Relaxed structures from a DFT study of S on Zn's site at the Zn core of the 30° Shockley partial in ZnS (F-43m)

They can include metastable forms and reference structures, such as a clean host or a free molecule. Learned potentials proposed many of the starting structures, and made any amorphous part.

The defect in the perfect supercell (S289Zn287, charge +2), relaxed in r2SCAN:
576
Lattice="19.8046 -18.672 0 19.8046 18.672 0 0 0 15.2456" pbc="T T T"
Zn 24.196 -12.458 0.001
Zn 17.602 -12.446 -0.002
S 24.201 -10.118 -0.002
Zn 26.389 -9.359 0.019
Zn 19.797 -9.337 -0.001
S 19.799 -7.004 -0.001
S 26.358 -7.016 0.007
Zn 15.398 -6.224 -0.001
Zn 21.989 -6.223 0.001
S 15.399 -3.89 -0.001
S 21.994 -3.892 0.002
S 28.575 -3.87 0.018
S 35.224 -3.862 0.034
Zn 17.596 -3.112 0
Zn 24.177 -3.102 0.012
S 17.601 -0.778 -0.001
S 24.199 -0.775 0.003
S 30.802 -0.731 0.007
Zn 19.798 -0.001 0
Zn 26.385 0.019 0.011
Zn 33.022 0.02 0.018
S 26.403 2.341 0
Zn 28.6 3.123 0
Zn 35.212 3.121 0.001
S 8.788 5.444 -0.001
Zn 10.994 6.153 0.006
S 10.979 8.53 0.034
Zn 17.665 15.588 0.005
Zn 28.469 -6.188 0.134
Zn 30.726 -2.997 0.132
Zn 18.706 -15.554 1.906
S 18.7 -13.225 1.904
S 25.297 -13.23 1.906
Zn 14.303 -12.441 1.905
Zn 20.899 -12.45 1.906
S 14.301 -10.112 1.904
S 20.899 -10.116 1.904
S 27.492 -10.124 1.916
Zn 9.902 -9.333 1.903
Zn 16.5 -9.334 1.905
Zn 23.092 -9.343 1.909
S 9.9 -7.001 1.903
S 16.5 -7.002 1.905
S 23.088 -7.007 1.91
S 29.686 -7.011 1.935
Zn 12.101 -6.223 1.904
Zn 18.696 -6.224 1.907
Zn 25.264 -6.218 1.939
S 5.498 -3.891 1.902
S 12.099 -3.889 1.904
S 18.698 -3.891 1.906
S 25.289 -3.89 1.914
S 31.906 -3.871 1.935
Zn 7.701 -3.114 1.903
Zn 14.299 -3.113 1.905
Zn 20.891 -3.111 1.91
S 1.094 -0.78 1.902
S 7.697 -0.777 1.903
S 14.301 -0.777 1.903
S 20.901 -0.779 1.906
S 27.499 -0.766 1.913
S 34.109 -0.766 1.915
Zn 3.3 -0.003 1.904
Zn 9.899 -0.005 1.904
Zn 16.5 -0.002 1.904
Zn 23.094 0.005 1.911
Zn 29.686 0.035 1.938
Zn 36.322 0.016 1.913
S 3.294 2.332 1.904
S 9.899 2.336 1.903
S 16.503 2.336 1.899
S 23.105 2.334 1.904
S 29.705 2.349 1.909
S 36.307 2.339 1.906
Zn 5.494 3.102 1.906
Zn 12.103 3.094 1.906
Zn 18.705 3.106 1.901
Zn 25.3 3.12 1.908
Zn 31.909 3.124 1.908
S 12.106 5.443 1.91
S 18.707 5.443 1.896
S 25.307 5.449 1.902
S 31.907 5.449 1.903
Zn 7.688 6.201 1.914
Zn 14.306 6.217 1.891
Zn 20.911 6.219 1.899
Zn 27.506 6.229 1.904
S 14.288 8.597 1.872
S 20.907 8.555 1.895
S 27.507 8.559 1.902
Zn 16.523 9.319 1.878
Zn 23.112 9.335 1.899
S 16.461 11.667 1.873
S 23.102 11.668 1.898
Zn 18.711 12.444 1.891
Zn 25.307 12.448 1.901
S 18.706 14.776 1.909
Zn 20.919 15.56 1.905
Zn 29.672 -9.356 1.954
Zn 27.462 -3.083 1.95
Zn 34.113 -3.077 1.954
Zn 31.856 -6.19 2.077
S 19.801 -16.338 3.81
Zn 22.003 -15.562 3.811
S 15.401 -13.222 3.81
S 21.999 -13.228 3.811
Zn 24.195 -12.456 3.814
Zn 17.602 -12.444 3.811
S 11.002 -10.112 3.809
S 17.6 -10.113 3.811
S 24.195 -10.119 3.814
Zn 13.202 -9.332 3.81
Zn 19.797 -9.337 3.812
Zn 26.384 -9.345 3.827
S 13.201 -7 3.81
S 19.798 -7.004 3.814
S 26.391 -7.006 3.823
Zn 8.801 -6.224 3.808
Zn 15.4 -6.224 3.811
Zn 21.988 -6.224 3.821
S 8.799 -3.89 3.809
S 15.399 -3.89 3.81
S 21.997 -3.892 3.815
S 28.599 -3.887 3.822
S 35.215 -3.887 3.819
Zn 4.404 -3.114 3.809
Zn 10.999 -3.114 3.809
Zn 17.596 -3.112 3.812
Zn 24.184 -3.106 3.826
S 4.396 -0.78 3.809
S 10.999 -0.777 3.809
S 17.601 -0.778 3.809
S 24.202 -0.777 3.815
S 30.804 -0.766 3.822
S 37.409 -0.776 3.812
Zn 0.007 0.004 3.811
Zn 6.599 -0.006 3.81
Zn 13.2 -0.007 3.81
Zn 19.799 -0.002 3.812
Zn 26.391 0.014 3.826
Zn 33.007 0.021 3.826
S 6.596 2.331 3.81
S 13.203 2.333 3.81
S 19.805 2.332 3.807
S 26.405 2.339 3.814
S 33.007 2.341 3.813
Zn 8.796 3.098 3.811
Zn 15.402 3.11 3.802
Zn 22.003 3.112 3.81
Zn 28.601 3.126 3.82
Zn 35.21 3.123 3.813
S 8.797 5.44 3.812
S 22.007 5.445 3.804
S 15.401 5.456 3.794
S 28.607 5.451 3.811
Zn 10.995 6.199 3.817
Zn 17.61 6.218 3.798
Zn 24.207 6.226 3.808
Zn 30.807 6.231 3.81
S 10.999 8.547 3.819
S 17.598 8.56 3.788
S 24.207 8.558 3.805
Zn 13.193 9.31 3.817
Zn 19.811 9.33 3.798
Zn 26.409 9.337 3.808
S 13.222 11.654 3.839
S 19.793 11.666 3.794
S 26.404 11.669 3.806
Zn 22.006 12.446 3.801
Zn 15.422 12.462 3.817
S 22.004 14.779 3.809
Zn 17.622 15.57 3.817
Zn 28.57 -6.216 3.857
Zn 30.785 -3.083 3.857
Zn 18.705 -15.556 5.716
S 18.7 -13.226 5.716
S 25.301 -13.229 5.717
Zn 14.302 -12.441 5.717
Zn 20.899 -12.45 5.717
S 14.302 -10.112 5.716
S 20.898 -10.116 5.718
S 27.503 -10.119 5.719
Zn 9.902 -9.334 5.715
Zn 16.5 -9.334 5.717
Zn 23.091 -9.34 5.721
S 9.9 -7.002 5.714
S 16.501 -7.002 5.718
S 23.1 -7.005 5.724
S 29.711 -7.01 5.719
Zn 12.1 -6.223 5.715
Zn 18.698 -6.224 5.721
Zn 25.287 -6.223 5.734
Zn 31.904 -6.224 5.749
S 5.499 -3.891 5.714
S 12.099 -3.889 5.715
S 18.699 -3.891 5.718
S 25.301 -3.892 5.725
S 31.914 -3.895 5.719
Zn 7.701 -3.114 5.715
Zn 14.298 -3.115 5.716
Zn 20.892 -3.112 5.721
Zn 27.488 -3.101 5.731
Zn 34.116 -3.102 5.729
S 1.099 -0.779 5.715
S 7.697 -0.779 5.715
S 14.301 -0.779 5.715
S 20.902 -0.779 5.718
S 27.504 -0.776 5.724
S 34.109 -0.777 5.718
Zn 3.303 -0.001 5.715
Zn 9.899 -0.007 5.716
Zn 16.499 -0.001 5.713
Zn 23.096 0.004 5.721
Zn 29.698 0.014 5.734
Zn 36.314 0.009 5.718
S 3.296 2.333 5.716
S 9.899 2.331 5.715
S 16.502 2.337 5.707
S 23.105 2.334 5.716
S 29.707 2.337 5.722
S 36.307 2.336 5.716
Zn 5.497 3.105 5.716
Zn 12.1 3.098 5.716
Zn 18.703 3.109 5.71
Zn 25.301 3.12 5.719
Zn 31.906 3.124 5.719
S 12.104 5.439 5.714
S 18.704 5.445 5.703
S 25.307 5.448 5.714
S 31.907 5.45 5.717
Zn 7.692 6.211 5.719
Zn 14.306 6.207 5.71
Zn 20.907 6.221 5.708
Zn 27.507 6.228 5.719
S 14.309 8.548 5.698
S 20.904 8.556 5.702
S 27.507 8.558 5.715
Zn 9.893 9.321 5.729
Zn 16.513 9.327 5.704
Zn 23.108 9.336 5.708
S 16.513 11.664 5.698
S 23.101 11.669 5.706
Zn 18.719 12.447 5.71
Zn 25.306 12.447 5.711
S 18.708 14.779 5.713
Zn 20.914 15.562 5.715
S 19.801 -16.338 7.621
Zn 22.003 -15.561 7.621
S 15.402 -13.225 7.622
S 22.001 -13.227 7.622
Zn 24.198 -12.455 7.621
Zn 17.602 -12.445 7.622
S 11.001 -10.114 7.622
S 17.602 -10.114 7.623
S 24.201 -10.117 7.624
Zn 13.201 -9.334 7.622
Zn 19.799 -9.336 7.625
Zn 26.392 -9.344 7.617
S 13.199 -7.002 7.622
S 19.805 -7.003 7.627
S 26.411 -7.006 7.633
Zn 8.801 -6.224 7.619
Zn 15.398 -6.224 7.622
Zn 21.999 -6.225 7.631
Zn 28.603 -6.226 7.612
S 8.799 -3.89 7.621
S 15.399 -3.891 7.622
S 21.998 -3.893 7.627
S 28.607 -3.893 7.63
S 35.215 -3.899 7.619
Zn 4.406 -3.112 7.62
Zn 10.999 -3.114 7.621
Zn 17.595 -3.112 7.622
Zn 24.186 -3.108 7.623
Zn 30.806 -3.111 7.612
S 4.397 -0.778 7.621
S 10.998 -0.778 7.622
S 17.6 -0.778 7.619
S 24.204 -0.779 7.627
S 30.81 -0.785 7.633
S 37.41 -0.78 7.62
Zn 0.005 0.003 7.62
Zn 6.599 -0.004 7.621
Zn 13.2 -0.009 7.62
Zn 19.797 0 7.62
Zn 26.394 0.014 7.623
Zn 33.008 0.013 7.617
S 6.597 2.333 7.622
S 13.203 2.329 7.619
S 19.803 2.334 7.616
S 26.406 2.338 7.625
S 33.007 2.336 7.623
Zn 8.798 3.101 7.621
Zn 15.404 3.102 7.616
Zn 22.001 3.114 7.619
Zn 28.605 3.115 7.63
Zn 35.21 3.12 7.621
S 8.801 5.442 7.62
S 15.407 5.44 7.61
S 22.005 5.446 7.614
S 28.608 5.443 7.625
Zn 11 6.209 7.617
Zn 17.609 6.215 7.61
Zn 24.205 6.227 7.618
Zn 30.806 6.228 7.623
S 11.01 8.551 7.619
S 17.611 8.551 7.602
S 24.204 8.559 7.615
Zn 13.216 9.322 7.609
Zn 19.814 9.332 7.61
Zn 26.407 9.338 7.618
S 13.217 11.657 7.616
S 19.81 11.666 7.61
S 26.404 11.671 7.617
Zn 15.418 12.436 7.609
Zn 22.014 12.447 7.615
S 22.007 14.781 7.618
Zn 17.615 15.563 7.616
Zn 18.706 -15.556 9.526
S 18.702 -13.226 9.528
S 25.302 -13.227 9.527
Zn 14.302 -12.445 9.527
Zn 20.901 -12.449 9.527
S 14.3 -10.115 9.528
S 20.905 -10.114 9.53
S 27.505 -10.121 9.522
Zn 9.901 -9.333 9.526
Zn 16.499 -9.335 9.528
Zn 23.099 -9.341 9.528
S 9.899 -7.002 9.526
S 16.5 -7.003 9.528
S 23.115 -7.005 9.54
S 29.747 -7.015 9.504
Zn 12.099 -6.224 9.527
Zn 18.695 -6.223 9.529
Zn 25.302 -6.226 9.532
S 5.5 -3.889 9.526
S 12.098 -3.89 9.527
S 18.697 -3.89 9.528
S 25.294 -3.895 9.535
S 31.93 -3.927 9.504
Zn 7.702 -3.113 9.527
Zn 14.298 -3.115 9.528
Zn 20.89 -3.109 9.528
Zn 27.462 -3.083 9.492
Zn 34.123 -3.097 9.509
S 1.096 -0.779 9.527
S 7.698 -0.777 9.527
S 14.3 -0.779 9.527
S 20.9 -0.778 9.527
S 27.505 -0.768 9.534
S 34.112 -0.778 9.521
Zn 3.301 0 9.527
Zn 9.899 -0.005 9.527
Zn 16.5 -0.006 9.525
Zn 23.092 0.006 9.526
Zn 29.707 0 9.532
Zn 36.32 0.008 9.521
S 3.296 2.334 9.527
S 9.899 2.335 9.528
S 16.504 2.33 9.521
S 23.102 2.335 9.525
S 29.711 2.321 9.538
S 36.307 2.334 9.527
Zn 5.496 3.106 9.526
Zn 12.102 3.095 9.523
Zn 18.704 3.107 9.522
Zn 25.298 3.121 9.526
Zn 31.909 3.116 9.527
S 12.109 5.437 9.516
S 18.706 5.443 9.516
S 25.304 5.449 9.524
S 31.906 5.442 9.529
Zn 7.695 6.206 9.521
Zn 14.31 6.214 9.514
Zn 20.908 6.221 9.52
Zn 27.504 6.229 9.526
S 14.314 8.548 9.507
S 20.907 8.555 9.516
S 27.505 8.559 9.524
Zn 9.889 9.313 9.509
Zn 16.513 9.327 9.503
Zn 23.11 9.336 9.521
S 16.515 11.66 9.507
S 23.108 11.669 9.52
Zn 18.714 12.442 9.513
Zn 25.311 12.449 9.524
S 18.713 14.776 9.516
Zn 20.918 15.562 9.522
Zn 31.993 -6.286 9.58
Zn 28.561 -6.137 11.233
Zn 30.712 -3.105 11.239
S 19.799 -16.34 11.433
Zn 22.002 -15.56 11.432
S 15.399 -13.231 11.433
S 22.003 -13.225 11.434
Zn 24.2 -12.452 11.43
Zn 17.6 -12.448 11.432
S 11 -10.114 11.432
S 17.601 -10.116 11.433
S 24.214 -10.11 11.438
Zn 26.405 -9.351 11.414
Zn 13.2 -9.334 11.432
Zn 19.797 -9.337 11.433
S 13.199 -7.002 11.433
S 19.8 -7.004 11.434
Zn 8.801 -6.223 11.432
Zn 15.397 -6.224 11.433
Zn 21.989 -6.222 11.433
S 8.799 -3.889 11.432
S 15.398 -3.891 11.434
S 21.995 -3.891 11.435
S 28.564 -3.862 11.442
S 35.225 -3.928 11.397
Zn 4.406 -3.111 11.431
Zn 10.999 -3.114 11.433
Zn 17.595 -3.112 11.434
Zn 24.179 -3.1 11.432
S 4.398 -0.776 11.432
S 10.999 -0.777 11.433
S 17.6 -0.778 11.433
S 24.198 -0.775 11.435
S 37.401 -0.787 11.432
Zn 0.002 0.002 11.431
Zn 6.6 -0.001 11.432
Zn 13.2 -0.007 11.432
Zn 19.797 0 11.432
Zn 26.384 0.017 11.432
Zn 33.019 0.001 11.413
S 6.599 2.338 11.433
S 13.202 2.332 11.431
S 19.803 2.333 11.429
S 26.402 2.34 11.434
S 33.004 2.319 11.437
Zn 8.799 3.106 11.432
Zn 15.405 3.098 11.426
Zn 22.001 3.113 11.431
Zn 28.599 3.122 11.432
Zn 35.207 3.114 11.429
S 15.41 5.438 11.417
S 22.005 5.446 11.427
S 28.605 5.447 11.432
S 8.805 5.454 11.432
Zn 11.014 6.195 11.413
Zn 17.613 6.215 11.421
Zn 24.205 6.227 11.43
Zn 30.805 6.229 11.432
S 11.041 8.552 11.397
S 17.609 8.553 11.415
S 24.206 8.559 11.427
Zn 19.815 9.328 11.421
Zn 26.407 9.339 11.43
Zn 13.236 9.428 11.376
S 19.814 11.665 11.416
S 26.404 11.671 11.431
Zn 15.325 12.384 11.375
Zn 22.019 12.448 11.425
S 22.005 14.782 11.43
Zn 17.632 15.556 11.413
S 26.445 -7.003 11.465
S 30.819 -0.82 11.465
S 13.158 11.7 11.518
Zn 18.699 -15.563 13.337
S 18.698 -13.232 13.338
S 25.309 -13.213 13.338
Zn 20.897 -12.452 13.338
Zn 14.301 -12.444 13.338
S 14.3 -10.115 13.338
S 20.902 -10.117 13.339
S 27.529 -10.075 13.342
Zn 9.901 -9.333 13.337
Zn 16.499 -9.335 13.338
Zn 23.094 -9.341 13.339
S 9.9 -7.001 13.337
S 16.499 -7.003 13.339
S 23.1 -7.004 13.338
Zn 12.1 -6.223 13.338
Zn 18.694 -6.224 13.34
Zn 25.274 -6.207 13.339
S 5.499 -3.89 13.337
S 12.099 -3.889 13.338
S 18.697 -3.891 13.34
S 25.286 -3.885 13.345
Zn 7.701 -3.113 13.338
Zn 14.298 -3.114 13.339
Zn 20.889 -3.11 13.341
Zn 34.338 -3.101 13.316
S 1.097 -0.777 13.337
S 7.698 -0.776 13.338
S 14.3 -0.778 13.338
S 20.9 -0.778 13.339
S 27.493 -0.765 13.344
S 34.076 -0.819 13.341
Zn 3.303 0.002 13.337
Zn 9.899 -0.005 13.338
Zn 16.5 -0.003 13.339
Zn 23.092 0.006 13.342
Zn 29.679 0.02 13.338
Zn 36.311 -0.002 13.333
S 3.299 2.338 13.338
S 9.899 2.336 13.338
S 16.503 2.335 13.336
S 23.103 2.335 13.337
S 29.705 2.335 13.337
S 36.295 2.321 13.338
Zn 5.5 3.113 13.337
Zn 12.102 3.097 13.335
Zn 18.705 3.106 13.335
Zn 25.298 3.121 13.339
Zn 31.906 3.12 13.338
S 12.103 5.446 13.335
S 18.707 5.443 13.329
S 25.305 5.449 13.336
S 31.906 5.444 13.337
Zn 7.701 6.217 13.334
Zn 14.314 6.196 13.313
Zn 20.91 6.22 13.333
Zn 27.505 6.23 13.337
S 14.317 8.552 13.282
S 20.908 8.555 13.328
S 27.506 8.559 13.336
Zn 9.964 9.101 13.316
Zn 16.533 9.313 13.327
Zn 23.112 9.336 13.333
S 16.513 11.656 13.28
S 23.103 11.67 13.335
Zn 18.733 12.444 13.312
Zn 25.308 12.449 13.336
S 18.703 14.779 13.334
Zn 20.917 15.563 13.334
S 29.838 -6.925 13.389
S 31.877 -4.036 13.389
Zn 27.451 -3.076 13.365
S 31.283 -5.784 14.413
S 13.086 11.751 15.143
S 19.8 -16.336 15.243
Zn 22.003 -15.561 15.244
S 15.401 -13.226 15.243
S 22 -13.227 15.244
S 11.001 -10.113 15.242
S 17.601 -10.115 15.244
Zn 13.201 -9.333 15.244
S 13.2 -7.001 15.244
Zn 8.801 -6.223 15.243
S 8.799 -3.889 15.243
Zn 4.403 -3.113 15.242
Zn 11 -3.113 15.244
S 4.395 -0.779 15.243
S 10.999 -0.776 15.244
S 37.404 -0.769 15.244
Zn 0.009 0.009 15.242
Zn 6.598 -0.005 15.243
Zn 13.2 -0.005 15.244
S 6.594 2.334 15.244
S 13.202 2.335 15.242
S 19.804 2.333 15.241
S 33.008 2.335 15.243
Zn 8.793 3.095 15.243
Zn 15.403 3.106 15.241
Zn 22.003 3.112 15.244
S 22.007 5.445 15.239
S 28.606 5.449 15.242
S 15.402 5.453 15.233
Zn 17.614 6.207 15.235
Zn 24.207 6.227 15.242
Zn 30.806 6.23 15.243
S 17.613 8.55 15.231
S 24.206 8.558 15.239
Zn 13.186 9.108 15.168
Zn 19.823 9.33 15.234
Zn 26.408 9.338 15.242
S 19.796 11.667 15.232
S 26.404 11.671 15.242
Zn 22.01 12.447 15.239
Zn 15.62 12.538 15.168
S 22.001 14.78 15.241
